formula  symmetry  case  method  remark  result  measured
Ga2Al3N5  I-4m2  at 6 GPa  GGA-PBE  doubtful  hole mass (harmonic mean over directions) 0.646 m_e  -
6H-zinc sulfide  -  -1.5% biaxial strain in the (0001) plane  GGA-PBE  -  hole mass (harmonic mean over directions) 0.425 m_e; energy relative to the unstrained cell 4.803 meV/atom; mean in-plane stress, positive in tension -2.307 GPa  unstrained ZnS (phase not stated): hole mass 0.57 m_e (weighted average)